Simulation summary

- ZrP2O6F2 [P-3m1], +3% biaxial strain in the (0001) plane: r2SCAN+D3(BJ) lowest optical phonon at the zone centre (negative if imaginary) 65.86 cm⁻¹
- Zn4SnS3Se2 [Imm2]: PBEsol lowest optical phonon at the zone centre (negative if imaginary) -51.50 cm⁻¹
- ordered Cd$_{0.4}$Hg$_{0.4}$Zn$_{0.2}$Se [Cm], under biaxial strain of +0.75% in the (001) plane: PET-OMAD-S (machine-learned potential) lowest optical phonon at the zone centre (negative if imaginary) 22.31 cm⁻¹
- Pt$_3$SeS$_3$Te$_2$ [P3m1], +2.4% equibiaxial strain in (0001), other strain components zero: rVV10 lowest optical phonon at the zone centre (negative if imaginary) 25.96 cm⁻¹
- PtCd$_5$ [Cmmm], lattice fixed to that of PtAu$_5$: r2SCAN lowest optical phonon at the zone centre (negative if imaginary) 91.16 cm⁻¹
- ScGaTe$_3$ [Cmc2$_1$]: rVV10 lowest optical phonon at the zone centre (negative if imaginary) 33.49 cm⁻¹
- ordered TaIn$_{0.5}$Al$_{0.5}$ [I$\bar{4}$m2]: MACE-MPA-0 (machine-learned potential) lowest optical phonon at the zone centre (negative if imaginary) 64.36 cm⁻¹
- AuMnS$_2$ [R$\bar{3}$m], lattice fixed to that of AuCoS$_2$: PBEsol lowest optical phonon at the zone centre (negative if imaginary) 84.23 cm⁻¹